Crystal & Symmetry & Functional & Lowest optical phonon at the zone centre (negative if imaginary) [cm⁻¹] \\
\hline
ZrPtZn2 & F-43m & PET-OMAD-S (machine-learned potential) & 107.9 \\